r2SCAN+SOC gives a (112̄0)-oriented surface of In₄P₂AsSb in P3m1, #156 (film 6.4 angstroms in thickness) (remark: doubtful: it includes the strain energy of another functional's geometry) a surface energy of 0.52 J/m².
r2SCAN+D3(BJ) gives the point defect N_S in W₃MoS₂Se₆ in P6̄m2, #187 (1 out of 6) (remark: doubtful) a net spin moment of the cell of 0.120 μB and a largest spin moment on one atom of 0.024 μB.
vdW-DF2 predicts that a (001)-oriented surface of TiCuSb in I4/mmm, #139 (film 6.7 angstroms in thickness) has a surface energy of 0.48 J/m².
DFT (r2SCAN) gives the point defect Cd_Ag in Zr₂AuAg in I4/mmm, #139 (1 out of 8) a substitution energy of -0.16 eV.
DFT (r2SCAN) predicts that the point defect V_Hf⁰ (site 2 of 2) in BaSr₂Hf₃O₉ in P4/mmm, #123 (30-atom supercell, elemental reference states) has a defect formation energy of 18.34 eV.
DFT-LDA gives a (001)-oriented surface of Ag₂PO₄ in Fddd, #70 (film 11.8 angstroms in thickness) a work function of 7.45 eV.
HISS gives the (11-20) surface of PtAg2Cu4 in R3m (6.8 Å film) (remark: doubtful) a work function of 4.21 eV.
optPBE-vdW gives N substituting for O in Ca4AsBiO in I4mm (1 in 5) (remark: doubtful: it includes the strain energy of another functional's geometry) a substitution energy of 4.63 eV.
hybrid DFT (HSE06) predicts that Sb substituting for S (next to 1 Cr and 2 In) in a sheet of InCrS3 (1 in 12) (remark: doubtful: the moment doesn't fit the electron count, so bands are partly filled on this k-mesh) has a calculated gap between filled and empty levels of 0.000 eV, a net spin moment of the cell of 12 μB and a largest spin moment on one atom of 3.297 μB.
DFT-LDA gives Sr₂RuAlO₆ in Fm3̄m, #225 (remark: not the ground state; doubtful: the moment doesn't fit the electron count, so bands are partly filled on this k-mesh) a largest spin moment on one atom of 0.786 μB.
DFT (r2SCAN) gives the point defect V_Sc⁰ in ScIrAu₂ in P4/mmm, #123 (simulation box of 32 atoms) a density of states within about 0.4 eV of the Fermi level of 0.339 states/eV per atom.
PBEsol+D3(BJ) gives a (112̄0)-oriented surface of InAl₄P₄As in R3m, #160 (film 4.0 angstroms in thickness) a calculated smallest direct gap of 2.194 eV.